## amorphous indium-gallium oxide (3:1 In:Ga), O atom (bonded to 2 In and 1 Ga; 2.23 Å from the defect) at an O vacancy (charge +2; the missing O was bonded to 3 In and 1 Ga; nearest metals Ga at 2.0 Å, In at 2.3 Å, In at 2.7 Å, In at 2.8 Å and In at 3.1 Å)
HSE06 on r2SCAN geometries results
remark: such values missed their lab check; a learned potential made the glass
¹⁷O quadrupole coupling C_Q (eQV_zz/h): -4.31 MHz

## amorphous gallium-zinc oxide (2:1 Ga:Zn), O atom (bonded to 2 Ga and 1 Zn; 3.92 Å from the defect) at interstitial H (charge -1; as a hydroxyl; nearest metals Ga at 2.5 Å, Zn at 2.5 Å, Zn at 2.5 Å, Zn at 2.6 Å and Ga at 2.7 Å)
HSE06 on r2SCAN geometries results
remark: such values missed their lab check; a learned potential made the glass; metals trap two of the electrons; includes a lasting rearrangement of the glass
¹⁷O quadrupole coupling C_Q (eQV_zz/h): 5.75 MHz

## amorphous In-Ga-Zn oxide (In:Ga:Zn = 4:1:1), O atom (bonded to 2 In and 1 Zn; 2.88 Å from the defect) at an O vacancy holding one H (charge -1; as H on metal; the missing O was bonded to 4 In; nearest metals In at 1.8 Å, In at 2.1 Å, In at 2.5 Å, In at 2.5 Å and Ga at 3.4 Å)
r2SCAN results
remark: such values missed their lab check; a learned potential made the glass; it may ionize in a larger cell; metals trap two of the electrons, and in HSE06 such forms are almost never as stable as charge +1
¹⁷O quadrupole coupling C_Q (eQV_zz/h): 4.54 MHz
EFG asymmetry parameter η: 0.27

## amorphous multicomponent oxide with In, Ga and Zn cations in a mole ratio of 5:1:3, O atom (bonded to 3 In and 1 Zn; 2.74 Å from the defect) at an O vacancy with one H 2.5 Å away (charge -1; as H on metal; the missing O was bonded to 3 In and 1 Zn; the metals nearest to the vacant site are In at 1.6 Å, In at 1.8 Å, Zn at 2.7 Å, In at 2.7 Å and In at 3.3 Å)
HSE06 on r2SCAN geometries results
remark: such values missed their lab check; a learned potential made the glass; metals trap two of the electrons, and in HSE06 such forms are almost never as stable as charge +1
¹⁷O quadrupole coupling C_Q (eQV_zz/h): 1.98 MHz